First-principles data

Crystal; Space group; Theory; Refractive index along the b axis at 589 nm; Index of refraction for c-polarized light (589 nm); Refractive index at 589 nm normal to the bc plane
AgTeAt; No. 12; r2SCAN+rVV10 shifted to the HSE06 gap; 3.42; 2.91; 5.31